crystal	space group	case	theory	result
MgNi2Ga	Fm-3m	(110) surface, 4.1 Å film	DFT (r2SCAN)	average nearest-neighbour interatomic distance 2.466 angstrom; height difference between the highest and lowest nuclei in the film 2.975 angstrom; shortest interatomic distance d_min 2.437 angstrom
PbYPS	-	film with its surfaces parallel to the (110) planes, ≈12-Å-thick layer with the outermost Y substituted by In, indices in the ordered crystal's lattice basis	DFT (PBE)	average nearest-neighbour interatomic distance 2.820 angstrom; geometric thickness (center to center of the outermost atoms) 8.900 angstrom; distance from a substituent to the closest unsubstituted atom of the slab 2.733 angstrom